DFT results

Formula; Symmetry; Case; Functional; Remark; Magnetic moment [μB per atom]
Rb2CrCl2Br2; I4/mmm; -; r2SCAN+SOC; -; 0.57
barium platinum nickel oxide (Ba2PtNiO6); Fm-3m; -; PBEsol; -; 0.23
MnCu2; P21/m; -; BEEF-vdW; -; 0.00
BiFeNbO6Sr; R3; -; optB88-vdW+U; -; 0.40
Ru-Cu-Co compound Ru3Cu2Co7; P3m1; at the lattice parameters of Ru3Al2Co7; BEEF-vdW; -; 0.83
GaHf3MnSb2Zr2; Amm2; antiferromagnetic order between adjacent (001) planes; PBEsol; -; 0.00
orthorhombic LiO5PV; -; -; LDA; -; 0.12
MnO8PbSb2; Cmmm; -; r2SCAN+rVV10; -; 0.29
manganese sulfide; P42/mnm; at 7.5 gigapascals; HSE06; -; 0.00
cesium iron sulfide (Cs3FeS4); I4/mmm; -; HSE06; not the ground state; 0.62
Mo-Co-Ru compound Mo3Co3Ru; R3m; at 8 gigapascals; PBEsol; -; 0.29
PrMgPO; R-3m; -; r2SCAN; -; 0.50